Computed values

1. SiH3 adsorbed on silicon-terminated IrSi(011) (lattice axes b < a < c) with a precoverage of 8.9 Cl per nm², 1.57 nm² surface supercell: rev-vdW-DF2 nearest surface Ir distance from adsorbate Si 2.37 Å, nearest surface Ir distance from adsorbate H 1.67 Å, maximum Si-H bond length within the adsorbate 1.90 Å